DFT results

formula	space group	system	functional	result	experiment
yttrium iridium silicide (YIrSi)	P4/nmm, tetragonal	-	r2SCAN	computed SOC-corrected band gap 0.00 eV	YIrSi (Pnma): band gap = 0 eV (a metal, no gap)
C₁₆H₁₅NO₃	P1̄, triclinic	-	r2SCAN	r2SCAN band gap without spin-orbit coupling 2.49 eV	-
copper niobium selenide (CuNb₂Se₄)	P3m1, trigonal	-	r2SCAN+rVV10	3d-projected electron count per Cu site in the occupied bands 9.7; occupied Cu 3d band centre relative to E_F -2.72 eV; 4d-projected electron count per Nb site in the occupied bands 4.2; occupied Nb 4d band centre relative to E_F -2.61 eV; 4p-projected electron count per Se site in the occupied bands 4.4; occupied Se 4p band centre relative to E_F -3.52 eV	-
ScMgPdPt intermetallic	P4mm, tetragonal	-	r2SCAN	reflectance at 450 nm 49 %; reflectance at 550 nm 53 %; reflectance at 633 nm 61 %; reflectance at 650 nm 62 %	-
Li4WO5	P-1	-	r2SCAN	average Bader charge of Li 0.90 e; average Bader charge of W 3.09 e; average Bader charge of O -1.34 e	-
CH₃N₅	P2₁2₁2₁, orthorhombic	-	r2SCAN+rVV10	E_form 0.0 eV atom⁻¹	-
CaCe₂F₄S₂	I4/mmm, tetragonal	-	r2SCAN	average electron effective mass 0.57 mₑ	-
ordered Hf₀.₅Zr₀.₅Se₂	C2/m, monoclinic	-	HSE06	computed min. direct gap 1.09 eV; computed SOC-corrected band gap 0.75 eV; computed direct gap E_g,dir with spin-orbit coupling included 0.91 eV	-
Co₅Pd intermetallic	Cmmm, orthorhombic	-	r2SCAN	unscreened plasma energy of the conduction electrons 6.83 eV; minimum unscreened ħω_p over polarizations 6.62 eV; localised surface plasmon Q factor (−ε_1/ε_2) for 633 nm light 0.46; solar absorptance of an opaque sample 29 %; daylight transmission at 10 nm thickness 20 %; width of the hyperbolic frequency range 0.00 eV	-
FrFeI3	C2/c	-	r2SCAN+U+rVV10	energy separation to the next valence band of the same spin 0.00 eV	-
europium bismuth oxide (Eu₄Bi₂O)	I4/mmm, tetragonal	-	r2SCAN+rVV10	6p-projected electron count per Bi site in the occupied bands 3.7; occupied Bi 6p band centre relative to E_F -2.37 eV; 2p-projected electron count per O site in the occupied bands 4.8; occupied O 2p band centre relative to E_F -4.86 eV	-
barium cobalt ruthenium oxide (Ba₂CoRuO₆)	I4/mmm, tetragonal	99Ru Mössbauer spectrum	r2SCAN	ruthenium isomer shift referenced to metallic ruthenium 0.07 mm/s; Mössbauer quadrupole coupling of ruthenium 0.54 mm/s; EFG V_zz (Ru) 6.99 ×10²¹ V/m²; η_Q(Ru) 0.00	-
ordered PtIn₀.₅Al₀.₅	Pmmm, orthorhombic	-	r2SCAN	Al NQCC (absolute value) 2.51 MHz; frequency of the uppermost Al NQR line 0.731 MHz	-
F₁₁OV₃	P2₁, monoclinic	-	r2SCAN+U+rVV10 shifted to the HSE06 gap	refractive index n_b at 589 nm 1.71; real part of the refractive index at 589 nm with the electric field 4° off the a axis 1.73; refractive index at 589 nm for light polarized nearly perpendicular to the ab plane 1.87	-
ScPd₂In₂ intermetallic	P3̄m1, trigonal	-	r2SCAN	interband ε_2 at 3 eV 14; interband ε_2 at 5 eV 7.7	-
YbAgSn intermetallic	P6̄m2, hexagonal	-	r2SCAN	g(E_F) 0.82 per eV per atom	-
radium plutonium sulfide (RaPuS₃)	Pnma, orthorhombic	-	r2SCAN+rVV10	ΔE_hull 0.0 meV per atom; energy of cohesion 5.00 eV atom⁻¹; density 6.65 g/cm3; ΔE_f with SOC -2.102 eV atom⁻¹	-
ScPd₂AgAl₂ intermetallic	P3̄m1, trigonal	-	r2SCAN	unscreened plasma energy of the conduction electrons 5.79 eV; minimum unscreened ħω_p over polarizations 5.03 eV; lowest plasmon frequency 12.55 eV; localised surface plasmon Q factor (−ε_1/ε_2) for 633 nm light 0.74; solar absorptance of an opaque sample 34 %; daylight transmission at 10 nm thickness 41 %	-
V2CrCo	P4/mmm	-	r2SCAN	minimum V–Co interatomic distance 2.51 Å; minimum V–Cr interatomic distance 2.51 Å	-
F₁₀NbSb	P1̄, triclinic	-	r2SCAN+rVV10 shifted to the HSE06 gap	static index of refraction (electronic only) 1.52; electronic part of the relative permittivity (ε_el) 2.30; optical constant n at 589 nm 1.53; birefringence Δn at long wavelengths 0.048; refractive-index anisotropy at 589 nm 0.051; Abbe number (ν_d) 64	-
MgRhGa₄ intermetallic	Pmma, orthorhombic	-	r2SCAN	4d-projected electron count per Rh site in the occupied bands 8.4; occupied Rh 4d band centre relative to E_F -3.33 eV; 4s-projected electron count per Ga site in the occupied bands 1.1; occupied Ga 4s band centre relative to E_F -6.66 eV; 4p-projected electron count per Ga site in the occupied bands 2.2; occupied Ga 4p band centre relative to E_F -3.86 eV	-
C₂H₁₈MgN₂O₁₂S₂	P1̄, triclinic	-	r2SCAN+rVV10	S NQCC (absolute value) 1.84 MHz; frequency of the uppermost S NQR line 0.956 MHz	-
calcium lanthanum ruthenium carbide (CaLa₂RuC₄)	C2/m, monoclinic	-	r2SCAN	interband ε_2 at 0.5 eV 38; interband ε_2 at 0.75 eV 30; interband ε_2 at 1 eV 20; interband ε_2 at 1.25 eV 17; interband ε_2 at 1.5 eV 15; interband ε_2 at 2 eV 12	-
calcium yttrium silver selenide (Ca₂YAgSe₄)	P2/m, monoclinic	-	HSE06	computed E_gap 1.6 eV	-